First-principles data

tetragonal CuNi5Mg2B2 (P4/mbm, no. 127) by r2SCAN meta-GGA → volume 10.7 Å³/atom
monoclinic Cu2K2GeS4 (P2/c, no. 13) by r2SCAN meta-GGA → calculated band gap 1.70 eV [observed: Cu2K2GeS4 (monoclinic): band gap 2.3 eV (single crystal)]
rhombohedral Sc8C3NSe3 (R-3m, no. 166) by r2SCAN meta-GGA → width of hyperbolic range 0.00 eV, mean interband ε2 from 800 to 2500 nm 5.5
trigonal GaGeSb (P-3m1, no. 164) by r2SCAN+rVV10 → volume 26.6 Å³/atom
orthorhombic Ir2Rh3Ba2B4 (Fmmm, no. 69) by r2SCAN meta-GGA → elastic constant (C44) 68.7 GPa, elastic constant (C55) 75.2 GPa, elastic constant (C66) 74.8 GPa
trigonal PtRh2Mg3 (P-3m1, no. 164) by r2SCAN meta-GGA → permittivity at 633 nm (ε1) -9.5, permittivity at 633 nm (ε2) 17
orthorhombic MoGdB4 (Pbam, no. 55) by r2SCAN meta-GGA → bulk modulus 217 GPa
hexagonal Zn9Cu2Sc (P6/mmm, no. 191) by r2SCAN meta-GGA → permittivity at 633 nm (ε1) -12, permittivity at 633 nm (ε2) 31
orthorhombic GaRhLa (Pnma, no. 62) by r2SCAN meta-GGA → resistivity times mean free path along worst axis 28.0 ×10⁻¹⁶ Ω m²
rhombohedral Sn4Pt2Ru (R-3m, no. 166) by r2SCAN meta-GGA → interband ε2 (3 eV) 16, interband ε2 (5 eV) 8.0
orthorhombic PdBaGe3 (Cmcm, no. 63) by r2SCAN meta-GGA → mean Bader basin volume (Ba) 24.9 Å³, mean Bader basin volume (Pd) 21.7 Å³, mean Bader basin volume (Ge) 20.8 Å³
tetragonal Al2CoV (P4/mmm, no. 123) by r2SCAN meta-GGA → mean Bader charge (V) 0.10 e, mean Bader charge (Co) -2.47 e, mean Bader charge (Al) 1.19 e